scalar-relativistic MP2 gives a neutral Al atom interacting with a neutral Sr atom in vacuum (lowest electronic state found, relative to the separated-atom limit) (remark: not checked against measurements) an E_int at R = 1.2 Å of 53.28 eV, an E_int at R = 1.3 Å of 37.28 eV, an E_int at R = 1.4 Å of 26.20 eV, an E_int at R = 1.5 Å of 18.72 eV, an E_int at R = 1.6 Å of 13.66 eV and an E_int at R = 1.8 Å of 7.748 eV.
r²SCAN predicts that a Zn atom (bonded to 5 O at 2.01 to 2.40 Å) in amorphous In-Ga-Zn oxide (In:Ga:Zn = 1:1:2) (defect-free, quenched sample 2) (remark: such values missed their lab check; a learned potential made the glass) has a nuclear quadrupole coupling constant C_Q of ⁶⁷Zn of 6.7 MHz and an asymmetry ηQ of the quadrupole coupling tensor of 0.71.
r2SCAN+rVV10 predicts that a Pca2_1 HfO₂ (101) slab in vacuum (12 cation layers) (uncapped clean surfaces, c-axis polar) (remark: not checked against measurements; it may have no barrier to the lower form; only metastable) has an avg. cation Bader charge, cation layer no. 7 from positive polar face of 2.66 e, an avg. cation Bader charge, cation layer no. 8 from positive polar face of 2.66 e, an avg. cation Bader charge, cation layer no. 9 from positive polar face of 2.66 e, an avg. cation Bader charge, cation layer no. 10 from positive polar face of 2.67 e, an avg. cation Bader charge, cation layer no. 11 from positive polar face of 2.64 e and an avg. cation Bader charge, cation layer no. 12 from positive polar face of 2.59 e.
ωB97X-D3(BJ) predicts that gaseous MoF4 has a total dipole moment of 0.02 D.
GGA-PBEsol gives the band of the torsion of CH3 bonded to N (the lower in wavenumber of 2 such; one mode per cell) at the reacting site after the step N-H* + HfCp(NMe2)3 → N-Hf(C5H5)(NMe2)2* + HNMe2 on (0001) surface of β-Si₃N₄ bearing 6.0 NH₂ and 6.0 NH per square nanometer (1.5 nm² supercell) (remark: not checked against measurements; the product may have lower forms; less sure, as it couples to atoms that were held) an IIR per cell (E ⊥ surface) of 0.0 km/mol.
harmonic transition-state theory on RPBE//rev-vdW-DF2 gives NH* dissociation to H* and N* on the Mo(321) surface a log10 of the forward rate constant in s⁻¹ at 200 °C of 3.6, a log10 of the forward rate constant in s⁻¹ at 300 °C of 5.2, a log10 of the forward rate constant in s⁻¹ at 400 °C of 6.4 and a base-10 logarithm of the per-site reverse rate constant in s⁻¹ at 300 °C and unit coverages of 1.8.
harmonic transition-state theory on optB88-vdW//rev-vdW-DF2 predicts that the bond-breaking step that turns adsorbed AlI₃ into adsorbed AlI₂ plus iodine adatom on Al/Rh-terminated RhAl(110) (remark: the same calculation in rev-vdW-DF2 missed its lab check on barriers; a pose with a barely broken bond is lower; it probably has a faster way to split; no saddle, as the path falls straight to the products) has a base-10 logarithm of the per-site reverse rate constant in s⁻¹ at 300 °C and unit coverages of 10.6.
GGA-PBEsol gives interstitial N at the Si-terminated NiSi₂(111)/Ta-terminated WC-type TaN(0001) coincidence interface (one solute atom per 0.88 nm², with TaN strained -1% and -1% to fit a 7:12 surface-cell match at 10.9° rotation) (remark: not checked against measurements; an idealized interface, with no sites tried inside the TaN) a minimum segregation energy over all sites, referenced to an interstitial site in bulk NiSi₂ (negative = attractive) of -2.31 eV.
GGA-PBEsol gives a N adatom on Pt(111) (remark: not checked against measurements) an adatom adsorption energy E_ads (gas-phase atom as zero, negative if bound) of -5.339 eV.
LAK on r2SCAN geometries gives a Zn atom (bonded to 4 O; to 5 O without the defect; 2.35 Å from the defect) at an O vacancy holding one H (charge -1; as H on metal; the missing O was bonded to 1 In and 2 Zn; nearest metals Zn at 1.9 Å, In at 2.2 Å, Zn at 2.4 Å, Ga at 3.0 Å and Zn at 3.5 Å) in amorphous InGaZnO4 (remark: such values missed their lab check; a learned potential made the glass; metals trap two of the electrons, and in HSE06 such forms are almost never as stable as charge +1) a nuclear quadrupole coupling constant C_Q of ⁶⁷Zn of -15.1 MHz.
B2GP-PLYP-D3(BJ)//ωB97X-D3(BJ) predicts that the gas-phase dissociative ionization e⁻ + ZrCl2(NH2) → ZrCl(NH2) + Cl⁺ + 2 e⁻ (remark: not checked against measurements; a ground state's spin is unsure) has a minimum energy thermochemically required for the reaction at 0 K of 18.35 eV.
r2SCAN ΔSCF on r2SCAN+rVV10 geometries predicts that an F atom (bonded to Zr of the surface; F-surface Zr 1.99 Å; one of 2 alike) of reacted NF3 (split into NO (with O from the slab, with no bond to the surface) and 3 × F (on Zr)) on hydroxylated monoclinic ZrO2(-111), with 4.5 bridging OH per nm² (coverage 0.75 per nm²) (remark: not checked against measurements; other products may be lower) has a F 1s core-level shift with respect to N-bound F in gaseous NF₃ of -6.27 eV, a F 1s binding-energy shift excluding final-state relaxation, relative to F bound to N in gaseous NF₃ of -4.26 eV and a core-hole screening part of the F 1s CLS relative to F bonded to N in an isolated NF₃ molecule of -2.01 eV.
r2SCAN+rVV10 gives a 5-atom palladium nucleus on clean TiN(111) (Ti-terminated) (most favorable adsorption geometry found, cluster unreacted with the surface) (remark: this method missed its lab check; a larger cell may hold a lower, longer shape; the slab's magnetism may be an artefact) an average energy per atom needed to remove all atoms of the cluster from the surface to vacuum as free atoms of 5.20 eV and a reaction energy for dissociation into adsorbed fragments of 3 and 2 atoms of 0.48 eV.
RPBE//rev-vdW-DF2 predicts that detachment of the C(CHCH₃)CHCHCHCH ring from Ir(cyclo[C(CHCH₃)CHCHCHCH])* on Ir(111), with both the ring and Ir remaining adsorbed (remark: this method puts whole depositions too far uphill) has a ΔrE for separately adsorbed species of 0.49 eV.
PBEsol (partly with r2SCAN force constants) + T-matrix gives In on Zn's site in wurtzite ZnO (P63mc) (charge +1) (remark: not checked against measurements; the defect's scattering is probably a little low; a weak resonance can come from the cell's size) a resonant frequency of phonon–defect scattering of 2.2 THz.
transition-state theory on CCSD(T)//PBE0-D3(BJ) predicts that the gas-phase reaction GeH3(OiPr) → GeH2 + iPrOH (remark: not checked against measurements) has a log10 of the high-pressure-limit rate constant in s⁻¹ at 200 °C of -12.5, a log10 of the high-pressure-limit rate constant in s⁻¹ at 300 °C of -7.9 and a log10 of the high-pressure-limit rate constant in s⁻¹ at 400 °C of -4.7.
scalar-relativistic ωB97M-V gives a neutral B atom interacting with a neutral Mo atom in vacuum (lowest electronic state found, classical scattering, repulsive part of the potential, vs. center-of-mass energy) (remark: not checked against measurements) a MTCS at 100 eV of 2.34 Å², a MTCS at 300 eV of 1.34 Å², a MTCS at 1000 eV of 0.609 Å² and a MTCS at 3000 eV of 0.260 Å².
r2SCAN+rVV10 gives an inhibitor layer of 3-hexyne (bound by hexyne + H* → C6H11*) on a-SiO₂ slab with 4.1 surface OH per nm² (1.45 nm² slab cell, inhibitor loading 0.7 molecules/nm²) (remark: one patch of a glass that a learned potential made; the slab has a lower form; this layer may not form) a van der Waals surface coverage of 0.23, a diameter of the largest opening between the molecules of 8.8 Å and an average adsorbate height above the surface (to the top atom of each molecule) of 3.1 Å.
HSE06-D3//r2SCAN+rVV10 predicts that HBr on the hydroxylated (0001) surface of hexagonal La₂O₃ carrying 10.0 OH groups per nm² (coverage 0.83 per nm², reacted: split into Br (on La) and H (on O), 1 Br-H bond opened) (remark: not checked against measurements; one of several forms of this termination; the surface is metastable, as it has a lower form; other products may be lower) has a reactive adsorption energy relative to the gas-phase molecule (negative = exothermic) of -2.53 eV.
LAK on r2SCAN geometries predicts that a Ga atom (bonded to 4 O at 1.83 to 1.87 Å) in amorphous In-Ga-Zn oxide (In:Ga:Zn = 2:1:1) (defect-free, quenched sample 7) (remark: such values missed their lab check; a learned potential made the glass; the sign means little, as η is near 1) has a ⁷¹Ga NMR quadrupolar coupling parameter C_Q of 7.2 MHz.
r2SCAN+rVV10 gives fluorinated α-Al2O3(0001), with 15.3 bridging F per nm², after adsorbing 2.9 HF per nm² (1.37 nm² cell) (remark: a rebuilt layer, which a real surface needn't reach; from a provisional projection) an average ICOHP per intact back bond to F or O prior to modification, for surface Al subsequently coordinated by 1 added F of -4.71 eV and an average ICOHP of intact back bonds to F and O after modification, for surface Al bonded to 1 added F of -5.04 eV.
r2SCAN+rVV10 predicts that SF₄ on mono-H-terminated Si(100)-(2×1), both dimer atoms carrying one H each (coverage 0.85 per nm², reacted: split into SF2 (on Si) and 2 × F (on Si), 2 S-F bonds opened) (remark: not checked against measurements; other products may be lower) has a reactive adsorption energy relative to the gas-phase molecule (negative = exothermic) of -2.56 eV.
GGA-PBEsol gives Cu on Al's site in B2 NiAl (Pm-3m) (remark: not checked against measurements) a relaxation volume of -2.0 Å3, a dE_f/dε for biaxial strain in the (001) plane, tension positive of 15 meV/% and a formation energy change per unit tensile strain under [100] uniaxial stress of 5 meV/%.
r2SCAN+rVV10 gives isolated Mo atom on defective free-standing ML 1H-MoSe₂ (one V_Se, upper Se sublayer) (relaxed adsorption configuration, approached from below) a Bader partial charge of molybdenum of 0.74 e, a Hirshfeld moment on Mo of 4.07 Bohr magnetons, a total magnetization of 6 Bohr magnetons, a nearest-neighbor Mo–Se distance of 2.57 Å and a closest Mo-Mo contact of 3.20 Å.
LAK on r2SCAN geometries gives a Ga atom (neighbours O at 1.88, 1.89, 1.89, 1.93 and 2.06 Å; nearest metal Ga at 2.97 Å; 4.84 Å from the defect) at an O vacancy (charge +1; the missing O was bonded to 3 Ga; nearest metals Ga at 1.8 Å, Ga at 2.2 Å, Ga at 2.4 Å, Ga at 3.4 Å and Ga at 3.5 Å) in amorphous In-Ga oxide (In:Ga = 1:5) (remark: not checked against measurements; a learned potential made the glass; the isotropic part lacks core polarization; this form is never the stable one in HSE06) an A_iso(⁶⁹Ga) of 16.4 MHz, a ⁶⁹Ga principal HFCC (smallest in magnitude) of 14.6 MHz, a gallium-69 principal hyperfine parameter A of intermediate magnitude of 15.2 MHz and a ⁶⁹Ga hyperfine coupling Azz (largest-magnitude principal value) of 19.5 MHz.
harmonic transition-state theory on RPBE//rev-vdW-DF2 predicts that the reaction Mo(Cp)* → Mo* + (Cp)* on Mo/N-terminated β-Mo2N(001) (remark: no saddle, and the path may rise further) has a log10 of the forward rate constant in s⁻¹ at 200 °C of -3.6, a log10 of the forward rate constant in s⁻¹ at 300 °C of -0.7, a log10 of the forward rate constant in s⁻¹ at 400 °C of 1.3 and a base-10 logarithm of the per-site reverse rate constant in s⁻¹ at 300 °C and unit coverages of 13.1.
RPBE//rev-vdW-DF2 predicts that the reaction 3 Mo(PF3)6(g) + SiH4(g) → Mo3Si(s) + 18 PF3(g) + 2 H2(g) (remark: this method missed its lab check, putting depositions too far uphill) has an electronic energy change of the reaction, ΔE of 4.29 eV, a ΔrG at 200 °C, pi = 1 bar for every gas of -9.40 eV, a ΔrG at 300 °C, pi = 1 bar for every gas of -11.97 eV and a ΔrG at 400 °C, pi = 1 bar for every gas of -14.49 eV.
ωB97M-V/SMD//B3LYP-D4 with no outer waters predicts that the solution-phase exchange [MoOF₃(OH)(H₂O)]⁻ + HF ⇄ [MoOF₄(H₂O)]⁻ + H₂O (solvent: water) (remark: not checked against measurements, and ωB97M-V/SMD's mean absolute error on binding constants is 8.1 log units) has a logarithmic equilibrium constant log K at 25 °C of 6.8 and a standard free energy of reaction (ΔG°_r, 25 °C) of -38.8 kJ/mol.
r2SCAN+rVV10 gives a Pca2_1 Hf₀.₅Zr₀.₅O₂ (111) slab in vacuum (5 cation layers) (c as the polar axis, Hf layers alternating with Zr layers, 45 Å² surface cell with 1 H⁺ bound to the negative side and 1 NH₂⁻ to the positive side) (remark: not checked against measurements) a Δd_1,2/d_bulk (cation layers counted from the positive-polarization face) of 0.6 %, a Δd_2,3/d_bulk (cation layers counted from the positive-polarization face) of -0.3 %, a Δd_3,4/d_bulk (cation layers counted from the positive-polarization face) of 0.0 % and a Δd_4,5/d_bulk (cation layers counted from the positive-polarization face) of -0.4 %.
a collision-limit estimate on r2SCAN-D4//PBE0-D3(BJ) predicts that the gas-phase reaction Ru(CO)4(NH3) → Ru(CO)4 + NH3 (remark: not checked against measurements) has a log10 of an upper bound on the high-pressure rate constant in s⁻¹ at 200 °C of 7.0, a log10 of an upper bound on the high-pressure rate constant in s⁻¹ at 300 °C of 8.8 and a log10 of an upper bound on the high-pressure rate constant in s⁻¹ at 400 °C of 10.2.
transition-state theory on rev-vdW-DF2//r2SCAN+rVV10 predicts that the reaction Ta(NMe2)5 → Ta(NMe2)4* + NMe2* (Ta(NMe2)5 = pentakis(dimethylamido)tantalum) at a full inhibitor layer of acetic acid (bound by AcOH → C2H3O2* + ½ H2; 7.6 per nm²), less one molecule per cell, on bare Ru(0001) (1.57 nm² cell, gas at 10 Pa) (remark: not checked against measurements; a surface atom is drawn up, over an unknown barrier; from a constrained structure, not a true saddle; the final products' energy is unknown; with estimated vibrations) has a log10 of the net rate per site in s⁻¹ at 150 °C, ignoring competing reactions of -84.4, a log10 of the net rate per site in s⁻¹ at 250 °C, ignoring competing reactions of -69.6 and a log10 of the net rate per site in s⁻¹ at 350 °C, ignoring competing reactions of -59.5.
LAK gives orthorhombic Cu₃Ge (after r2SCAN structural relaxation, unit cell with a < c < b) a G/A (ballistic) across (001) of 0.717 ×10¹⁵ S/m², a G/A (ballistic) across (100) of 0.803 ×10¹⁵ S/m², a G/A (ballistic) across (010) of 0.806 ×10¹⁵ S/m², a G/A (ballistic) across (110) of 0.835 ×10¹⁵ S/m², a G/A (ballistic) across (101) of 0.803 ×10¹⁵ S/m² and a G/A (ballistic) across (011) of 0.752 ×10¹⁵ S/m².